compound & system & theory & remark & removal energy (at the easiest site found, with any ligands taken from the surface) [eV] \\
\hline
N/Al(100) with 12.6 N atoms nm⁻² adsorbed on the originally clean surface & removal of one surface atom as Al(g), lateral cell area of 1.27 nm² & r²SCAN+rVV10 & not checked against measurements; a rebuilt layer, which a real surface needn't reach; an upper bound & 3.71 \\
HCl-covered Si(111)-(2×2) adatom–rest-atom reconstruction (2.0 HCl per nm², starting from the bare surface) & removal of one surface atom as SiCl(g), lateral cell area of 1.53 nm² & r²SCAN+rVV10 & not checked against measurements; a rebuilt layer, which a real surface needn't reach; an upper bound & 4.66 \\
reconstructed clean C54-TiSi2(001) after adsorption of 23.0 F per nm² & removal of one surface atom as TiF4(g), lateral cell area of 1.57 nm² & rev-vdW-DF2//r²SCAN+rVV10 & not checked against measurements; a rebuilt layer, which a real surface needn't reach; an upper bound; r2SCAN+rVV10's magnetism here may be an artefact & 2.46 \\
H-passivated 4H-SiC(000-1), one H on each outermost C, after 6.1 HF per nm² have been taken up & removal of one surface atom as SiF3(g), lateral cell area of 0.98 nm² & r²SCAN+rVV10 & not checked against measurements; a rebuilt layer, which a real surface needn't reach; an upper bound; on the hexagonally stacked one of this polytype's two terraces & 3.78 \\
initially bare Si0.5Ge0.5(100)-p(2×2) with buckled dimers after adsorption of 13.1 H per nm² & removal of one surface atom as SiH3(g), lateral cell area of 1.23 nm² & rev-vdW-DF2//r²SCAN+rVV10 & not checked against measurements; a rebuilt layer, which a real surface needn't reach; an upper bound; one random arrangement of the alloy & 2.80 \\
fluorinated α-Al2O3(0001), with 15.3 bridging F per nm², after adsorbing 4.4 HF per nm² & removal of one surface atom as AlF3(g), 1.37 nm² cell & RPBE//r²SCAN+rVV10 & not checked against measurements; a rebuilt layer, which a real surface needn't reach; an upper bound & 1.78 \\
Br/Ir(100) with 10.2 Br atoms nm⁻² adsorbed on the originally clean surface & removal of one surface atom as IrBr3(g), lateral cell area of 1.18 nm² & rev-vdW-DF2//r²SCAN+rVV10 & not checked against measurements; an upper bound & 3.42 \\
diamond(100)-(2×1), with one H on each dimer atom, after replacing 11.9 H per nm² by F & removal of one surface atom as CF4(g), lateral cell area of 1.01 nm² & r²SCAN+rVV10 & not checked against measurements; an upper bound & 7.24 \\
initially bare GaAs(110) surface at HBr coverage of 2.2 nm⁻² & removal of one surface atom as GaBr(g), lateral cell area of 1.35 nm² & RPBE//r²SCAN+rVV10 & not checked against measurements; an upper bound & 1.48 \\
surface-fluorinated rutile-type GeO2(110) with initial F densities of 5.6 nm⁻² (terminal) and 5.6 nm⁻² (bridging), after HF adsorption to 7.5 nm⁻² & removal of one surface atom as H2O(g), lateral cell area of 1.07 nm² & rev-vdW-DF2//r²SCAN+rVV10 & not checked against measurements; a rebuilt layer, which a real surface needn't reach; an upper bound; sensitive to the slab's thickness & 1.48 \\
ZrN(100) + 19.1 Cl/nm² (adsorbed on the bare surface) & removal of one surface atom as Zr(g), lateral cell area of 0.84 nm² & rev-vdW-DF2//r²SCAN+rVV10 & not checked against measurements; a rebuilt layer, which a real surface needn't reach; an upper bound; its electronic state is in doubt; the slab may be too thin & 12.12 \\
initially bare monoclinic WO3(001), after adsorbing 3.7 HF per nm² & removal of one surface atom as WO2F2(g), 1.08 nm² cell & r²SCAN+rVV10 & not checked against measurements; an upper bound & 4.36 \\
F/H-terminated AlN(10-10) (F on every top Al, H on every top N) with 8.6 HF nm⁻² adsorbed & removal of one surface atom as AlF3(g), lateral cell area of 0.93 nm² & HSE06//r²SCAN+rVV10 & not checked against measurements; a rebuilt layer, which a real surface needn't reach; an upper bound & 2.58 \\
(0001) face of α-quartz (SiO2), originally adsorbate-free and capped by Si-O-Si bridges, with 7.0 × 10¹⁴ O atoms/cm² each replaced by 2 Cl & removal of one surface atom as SiCl4(g), lateral cell area of 1.44 nm² & RPBE//r²SCAN+rVV10 & not checked against measurements; a rebuilt layer, which a real surface needn't reach; an upper bound & -1.48 \\
H-capped Ge(100)-(2×1) dimer surface, one H per dimer atom, after F substitution of 0.8 H per square nanometre & removal of one surface atom as GeF(g), lateral cell area of 1.28 nm² & HSE06//r²SCAN+rVV10 & not checked against measurements; an upper bound & 4.86 \\
fluorinated anatase TiO2(101), with 5.2 terminal F and 5.2 bridging F per nm², after adsorbing 5.2 HF per nm² & removal of one surface atom as TiF4(g), lateral cell area of 1.16 nm² & rev-vdW-DF2//r²SCAN+rVV10 & not checked against measurements; a rebuilt layer, which a real surface needn't reach; an upper bound & 3.47 \\
rearranged fluorinated (-111)-oriented monoclinic HfO2 surface with F, after adsorption of 1.5 × 10¹⁴ HF molecules/cm² & removal of one surface atom as HfF4(g), lateral cell area of 1.31 nm² & RPBE//r²SCAN+rVV10 & not checked against measurements; a rebuilt layer, which a real surface needn't reach; an upper bound & 1.24 \\
β-Si3N4(10-10) slab, initially unpassivated, carrying adsorbed hydrogen at an areal density of 4.5 atoms/nm² & removal of one surface atom as NH3(g), lateral cell area of 1.32 nm² & r²SCAN+rVV10 & not checked against measurements; a rebuilt layer, which a real surface needn't reach; an upper bound & 5.41 \\
initially bare tetragonal SrTiO3(001), SrO-ended, after replacing 5.0 O per nm² by 2 F each & removal of one surface atom as SrF2(g), 1.21 nm² cell & HSE06//r²SCAN+rVV10 & not checked against measurements; a rebuilt layer, which a real surface needn't reach; an upper bound & 4.40 \\
Cl/Ta(110) with 1.1 Cl atoms nm⁻² adsorbed on the originally clean surface & removal of one surface atom as Ta(g), lateral cell area of 0.92 nm² & r²SCAN+rVV10 & not checked against measurements; an upper bound; r2SCAN+rVV10's magnetism here may be an artefact & 9.62 \\
F/W(100) with 15.0 F atoms nm⁻² adsorbed on the originally clean surface & removal of one surface atom as WF4(g), lateral cell area of 0.80 nm² & RPBE//r²SCAN+rVV10 & not checked against measurements; an upper bound; r2SCAN+rVV10's magnetism here may be an artefact & 2.82 \\
Br/Ru(10-10) with 4.4 Br atoms nm⁻² adsorbed on the originally clean surface & removal of one surface atom as RuBr4(g), lateral cell area of 0.92 nm² & RPBE//r²SCAN+rVV10 & not checked against measurements; an upper bound; r2SCAN+rVV10's magnetism here may be an artefact & 8.55 \\
InP(110) + 12.2 O/nm² (adsorbed on the bare surface) & removal of one surface atom as In(g), lateral cell area of 1.47 nm² & r²SCAN+rVV10 & not checked against measurements; a rebuilt layer, which a real surface needn't reach; an upper bound & 4.47 \\